Q: What does r2SCAN + SOC give for rhombohedral Ti₂FeNiSb₂ in R3m (remark: The undoped crystal's own electrons and holes change the coefficient by 10 μV/K or more up to 10¹⁹ per cm³ at 900 K, and the second set's often at heavier doping and lower temperature too. Those values hang on the gap, and on giving electrons and holes the same relaxation time. HSE06 gives these bands a gap of 1.50 eV)?
A: The 600 K thermoelectric power (TEP) without doping is 281 μV K⁻¹ and the 900 K thermoelectric power (TEP) without doping is 174 μV K⁻¹.